Simulation summary

crystal & symmetry & case & functional & remark & result \\
\hline
one Cu atom on free-standing monolayer 1H-WSe2 with two neighbouring Se vacancies in the upper face & - & - & HSE06+rVV10 on r2SCAN+rVV10 geometries & the same calculation in r2SCAN+rVV10 missed its lab check & binding energy at the most stable site, relative to the free atom (positive = bound) 3.06 eV; ΔE$_{TS}$ for atom permeation, referenced to the gas-phase atom 0.18 eV; energy change from an adatom on the pristine sheet to the most stable site -2.14 eV; relative energy of the pass-through transition state (zero: adatom on pristine sheet) 1.10 eV \\
gaseous Mo(vinyl)F5 & - & name: pentafluoro(vinyl)molybdenum & ωB97X-D3(BJ) & - & charge on the Mo atom from Hirshfeld population analysis (HPA) 1.07 e; Hirshfeld charge on the vinyl group -0.05 e; least positive Hirshfeld partial charge among the fluorine atoms -0.21 e; most positive Hirshfeld charge on a single F atom -0.18 e \\
electron-impact fragmentation of CF$_{3}$OCF$_{3}$ gas into the anion CF$_{3}$O⁻ and the cation CF$_{3}$⁺ & - & parent molecule: bis(trifluoromethyl) ether & B2GP-PLYP-D3(BJ)//ωB97X-D3(BJ) & not checked against measurements & 0 K thermochemical limit for the reaction 9.00 eV \\
aqueous oxidation of the Si-Si bond of SiH-Si across the dimer of a nine-atom cage cut from Si(100) and capped with H (a cluster model of silicon) by peracetic acid & - & etchant conc. 1 M, single-step oxidation, 3 added explicit H₂O & PBE0-D3(BJ)/SMD//B3LYP-D4 & this method missed its lab check & ΔG(separated reactants → reactant complex) at 25 °C 22.6 kJ mol⁻¹; Gibbs energy of the transition state relative to the separated reactants (2 Si-O bonds form, Si-Si breaks, O-O breaks and 4 H transfers, 25 °C) 99.8 kJ/mol; relative Gibbs energy of the post-reaction complex (25 °C, separated reactants as zero) -432.1 kJ mol⁻¹ \\
amorphous 1:1:4 indium-gallium-zinc oxide & - & O atom (bonded to 2 In and 1 Zn; 3.79 Å from the defect) at interstitial H (charge -1; as a hydroxyl; nearest metals Zn at 2.5 Å, Zn at 2.6 Å, In at 2.7 Å, In at 2.8 Å and Zn at 2.9 Å) & r²SCAN & not checked against measurements; a learned potential made the glass; it may ionize in a larger cell; metals trap two of the electrons, and in HSE06 such forms are almost never as stable as charge +1; without the cell's charged background, about 0.2 eV higher per unit of positive charge; with the core hole its sign may differ & initial-state ΔBE(O 1s) vs. the O mean in the defect-free film -0.13 eV; O 1s binding energy shift in the initial-state approximation, relative to the same atom without the defect 0.30 eV \\
O atom elimination from SnO(OH) upon gas-phase electron capture to leave the Sn(OH)⁻ anion & - & - & r2SCAN-D4//ωB97X-D3(BJ) & not checked against measurements & 0 K thermochemical limit for the reaction 2.75 eV \\
W(CO)6 adsorbed on amorphous Al2O3 with 7.2 OH per nm² & - & coverage 0.90 per nm², intact & rev-vdW-DF2//r2SCAN+rVV10 & not checked against measurements; one small patch, and a learned potential made the glass; the surface is metastable, as it has a lower form; a bond of the surface opens & adsorption energy, defined as E(adsorbate/surface) − E(surface) − E(free adsorbate) -0.61 eV \\
interstitial O in amorphous In-Ga oxide (In:Ga = 1:2) & - & at a site where it rests at charge 0 as a peroxide ion, with O bonded to Ga at 1.82 Å, and O bonded to Ga at 1.81 Å, Ga at 2.22 Å & HSE & a learned potential made the glass; not checked against measurements, and a related check on crystals missed; the RPA puts such levels lower in energy; one site in one model; includes a lasting rearrangement of the glass & (0/−2) level's depth below the conduction band minimum 1.48 eV \\
YNi$_{2}$Si$_{2}$ & #139 & - & RPBE + Boltzmann transport & the same calculation in r2SCAN missed its lab check & phonon-limited electrical resistivity along a at 373 K 28.0 μΩ·cm; c-axis phonon-limited resistivity at 373 K 15.3 μΩ·cm; ρ$_{ph}$,avg at 373 K (average over directions) 21.9 μΩ·cm \\
clean amorphous HfO$_{2}$ & - & reaction HfCl4 → HfCl3* + Cl*, surface cell area 1.19 nm², p = 10 Pa & transition-state theory on rev-vdW-DF2//r2SCAN+rVV10 & this method missed its lab check on sticking probabilities; an unconfirmed saddle; one patch of a glass that a learned potential made; other bonds change too; with estimated vibrations & log10 of the reverse rate constant in s⁻¹ at 250 °C 9.9 \\
beta-silicon nitride & - & point defect P$_{\mathrm{N}}$, 3-coordinate N site, mean N–Si bond length 1.74 Å, spin-only moments 1 μB (charge +1) and 0 μB (charge 0), charge +1 in a higher-lying local minimum & HSE & one charge is never the lowest (negative U); one vibration describes it poorly; from an extrapolated curve; such barriers missed their lab check, and real ones can be far lower & E$_{b}$,p (classical, CC diagram, q = 0 before capture) 0.02 eV; Marcus barrier height for hole trapping at the defect with charge 0 0.01 eV \\
S_Ru substitutional defect at the Σ9 (221)[1$\bar{1}$0] symmetric tilt GB in RuAl (CsCl type) & - & substitutional at a Ru site 0.9 Å from the GB plane, one solute per 0.80 nm² & r²SCAN & not checked against measurements; the solute relaxes over 1 Å off that site & bulk-to-segregation-site energy difference for the solute, substitutional in bulk RuAl as reference (negative = exothermic segregation) -1.92 eV \\
dipolar dissociation (DD) channel e⁻ + GeClBr → Br⁻ + [GeCl]⁺ + e⁻ (gas phase) & - & - & CCSD(T)//ωB97X-D3(BJ) & not checked against measurements & 0 K thermochemical limit for the reaction 7.52 eV \\
F-43m SiGe host with phosphorus incorporated at 1.56% of the silicon lattice positions (3.7×10²⁰ cm⁻³) & - & long-range-ordered alloy, regularly spaced neutral dopants, constrained to the pristine r2SCAN cell, no SO coupling & TASK on r2SCAN geometries & the same calculation in HSE06 missed its lab check & optical mass m$_{opt}$ of the unperturbed host bands filled to the same electron concentration 0.323 m_e; ħω_p (unscreened, undoped host in the RBA, equal electron density) 1.25 eV \\
POF$_{3}$ on Ru(0001) & - & - & rev-vdW-DF2 & some starts fell apart, so it may be short-lived & adsorption-induced change in zero-point energy -0.04 eV; q$_{ads}$ (Bader) -0.83 e; ΔΦ (after minus before adsorption) at one adsorbate per 1.02 nm² 0.64 eV; maximum harmonic vibrational wavenumber of the adsorbate 826 cm-1 \\
magnesium aluminate spinel & #227 & point defect In$_{\mathrm{Mg}}$ & r2SCAN with HSE06 band edges & this method missed its lab check & most positive stable charge state 1 e; lowest stable charge state -1 e \\